| formula | space group | system | method | closest Ar-N contact [Å] | closest Ar-Ti contact [Å] | closest Ar-Al contact [Å] | distance from Ar to the nearest ideal Al lattice site (vacant) [Å] |
|---|---|---|---|---|---|---|---|
| titanium aluminum nitride (TiAlN₂) | I4₁/amd, tetragonal | Ar at a vacancy trap on the Ti sublattice, nearest neighbours of Ar: 6 N, 7 Ti, 5 Al, one Al displaced from its lattice site to an Ti site | r²SCAN | 2.33 | 2.68 | 2.88 | 0.12 |